Simulation summary

Bi₂O₂Se (C2/c) was studied in GW (G₀W₀@PBEsol), where its calculated minimum direct band gap equals 1.905 eV. ordered Cs₀.₄Li₀.₆At (010) (C2/m) (7.2 Å thick) was studied in HSE06, where its calculated minimum direct band gap equals 3.638 eV. Within LDA, ordered In₀.₈Al₀.₂As₀.₄Sb₀.₆ (100) (Imm2) (8.9 Å thick) is found to have a calculated minimum direct band gap of 0.694 eV. Within HSE06, the (100) surface of Sr2HfS4 (Pbam) (18.2 Å film) is found to have a calculated minimum direct band gap of 2.455 eV.